Simulation summary

Calculations on C at an interstitial site near the interface of nitrided SiO2 on 4H-SiC(11-20) (0.1 Å into the amorphous SiO2 layer from interface #2, charge-+2 geometry bonded to 1 H + 1 N + 1 Si, charge--2 geometry bonded to 1 O + 2 Si) with HSE (remark: one site in one model; shallow levels aren't counted; the defect moves or rebonds away from this site) yield a stable charge state at the VBM of 4H-SiC of 2 e and a defect charge state with the Fermi level at the conduction band edge of 4H-SiC of 0.00 e.